| Compound | Symmetry | Case | Functional | Remark | Result |
|---|---|---|---|---|---|
| BN | F-43m | Mg on B's site next to O on N's site, charge 0, atom: N with 3 B at 1.50 to 1.51 Å and 1 Mg at 1.82 Å, 1.8 Å from the defect | HSE06 ΔSCF on r2SCAN geometries | such values missed their lab check | core-level N 1s binding-energy shift (relative to the perfect crystal) -1.45 eV |
| (0001)-oriented crystalline SiO2 (α-quartz) with 9.7 geminal surface hydroxyls per nm² | - | N atom (in C6H20AlN3; bonded to H, 2 C and Al; donating an H bond to O; N-C 1.48 Å, N-Al 1.99 Å) of reacted Al(NMe2)3 (turned into C6H20AlN3 (with H2 from the slab, on O)), adsorbate coverage of 0.70 per nm² | HSE06 ΔSCF on r2SCAN+rVV10 geometries | not checked against measurements; other products may be lower | core-level N 1s binding-energy shift (relative to N bonded to 2 C and Al in gaseous Al(NMe2)3) 3.15 eV |